First-principles data

r²SCAN gives the (001) surface plane of PtO<sub>2</sub> (space group Pa-3, no. 205) (9.8 Å film) an electron affinity of 6.53 eV.

HSE06 predicts that the (100) surface of Zn5STe4 (space group Imm2) (4.2 Å film) has an electron affinity of 2.72 eV.

PBEsol predicts that the (10-10) surface of SrZnO2 (space group P3121) (6.5 Å film) has an electron affinity of 2.26 eV.

HISS gives the (010) surface plane of SrO<sub>2</sub> (space group Immm, no. 71) (10.9 Å film) an electron affinity of 1.35 eV.

PBEsol predicts that the (010) surface plane of ordered Ga<sub>0.5</sub>Al<sub>0.5</sub>As<sub>0.25</sub>Sb<sub>0.75</sub> (space group Cm, no. 8) (4.3 Å film) has an electron affinity of 3.77 eV.

r²SCAN predicts that the (010) surface plane of BaAuSbSe<sub>3</sub> (space group P2<sub>1</sub>/m, no. 11) (6.1 Å film) has an electron affinity of 3.64 eV.

BEEF-vdW predicts that an isolated sheet of CuV<sub>2</sub>F<sub>12</sub> (space group P-1, no. 2) (1 layer) has an electron affinity of 7.73 eV.

rVV10 gives an isolated sheet of AsP<sub>3</sub> (space group Pm, no. 6) (3 layers) (remark: doubtful) an electron affinity of 4.30 eV.

PBEsol gives the (010) surface plane of CdGe<sub>2</sub>O<sub>5</sub> (space group P-1, no. 2) (9.9 Å film) an electron affinity of 5.33 eV.

HSE06 predicts that an isolated sheet of MnCr<sub>2</sub>O<sub>8</sub> has an electron affinity of 6.92 eV.

r²SCAN+rVV10 gives the (100) surface plane of Ni<sub>2</sub>Ge<sub>3</sub>O<sub>8</sub> (space group C2/m, no. 12) (9.4 Å film) an electron affinity of 3.74 eV.

r²SCAN+D3(BJ) gives an isolated sheet of HfSeHBr (space group R3m, no. 160) (3 layers) (remark: doubtful) an electron affinity of 6.38 eV.

sX-LDA gives the (11-20) surface plane of NaLuSe<sub>2</sub> (space group R-3m, no. 166) (10.0 Å film) an electron affinity of 3.06 eV.

HSE06 gives the (001) surface plane of BaCaSn (space group Pnma, no. 62) (14.3 Å film) an electron affinity of 1.89 eV.

HSEsol gives the (11-20) surface plane of Sr<sub>2</sub>PtNiO<sub>6</sub> (space group R-3, no. 148) (11.1 Å film) an electron affinity of 5.66 eV.

HSE06 predicts that a thin film exposing the (110) face of ordered InP<sub>0.5</sub>Sb<sub>0.5</sub> (about 9 Å thick, with As for the outermost P) has an electron affinity of 3.61 eV.

r²SCAN gives a (001) film of Ba2CoN2 (about 13 Å thick (on the ordered crystal's own axes), with C for the outermost N) an electron affinity of 1.72 eV.

r²SCAN gives the (010) surface of LiMgInO3 (space group Imm2) (10.7 Å film) an electron affinity of 2.74 eV.

HSE06+D3 gives an isolated sheet of ordered GaTe<sub>0.5</sub>Se<sub>0.5</sub> (space group P6<sub>3</sub>mc, no. 186) (3 layers) (remark: doubtful) an electron affinity of 4.54 eV.

PBEsol gives the (010) surface of In2Ga3P4As (space group Cm) (4.0 Å film) an electron affinity of 3.73 eV.

r²SCAN predicts that the (010) surface plane of Ag<sub>2</sub>Zn<sub>2</sub>TeO<sub>6</sub> (space group C2/m, no. 12) (13.8 Å film) has an electron affinity of 4.03 eV.

vdW-DF3-opt2 predicts that the (010) surface plane of Al<sub>5</sub>NAs<sub>4</sub> (space group Cm, no. 8) (7.7 Å film) has an electron affinity of 4.18 eV.

r²SCAN+D3(BJ) predicts that the (010) surface plane of ordered Mg<sub>0.2</sub>Zn<sub>0.8</sub>Se<sub>0.8</sub>Te<sub>0.2</sub> (space group Cm, no. 8) (8.2 Å film) has an electron affinity of 3.34 eV.

HSE06 gives the (11-20) surface plane of KIrS<sub>2</sub> (space group P-3m1, no. 164) (7.3 Å film) an electron affinity of 2.57 eV.

HSE06 predicts that the (110) surface plane of MgSiO<sub>3</sub> post-perovskite (7.7 Å film) has an electron affinity of 2.50 eV.

r²SCAN gives the (11-20) surface plane of TlCrVI<sub>6</sub> (space group P312, no. 149) (3.5 Å film) (remark: doubtful: a label or description may not fit the structure that was computed) an electron affinity of 4.36 eV.

LDA predicts that the (10-10) surface plane of beta-Be<sub>3</sub>N<sub>2</sub> (4.9 Å film) has an electron affinity of 1.61 eV.

PBEsol+D3(BJ) predicts that the (100) surface plane of KBH<sub>4</sub> (space group P4<sub>2</sub>/nmc, no. 137) (11.6 Å film) has an electron affinity of 0.60 eV.

PBEsol gives the (100) surface plane of BaCu<sub>2</sub>HfSe<sub>4</sub> (space group I222, no. 23) (12.6 Å film) an electron affinity of 4.09 eV.

LDA predicts that a thin film exposing the (010) face of TlF (about 9 Å thick, with Cs for the outermost Tl) has an electron affinity of 1.26 eV.

r²SCAN predicts that the (001) surface plane of Sr<sub>2</sub>SnS<sub>3</sub> (space group C2/c, no. 15) (7.9 Å film) has an electron affinity of 1.41 eV.

HSE06+D3 gives an isolated sheet of Hf<sub>2</sub>ZrS<sub>2</sub>Se<sub>4</sub> (space group C2/m, no. 12) (1 layer) an electron affinity of 4.91 eV.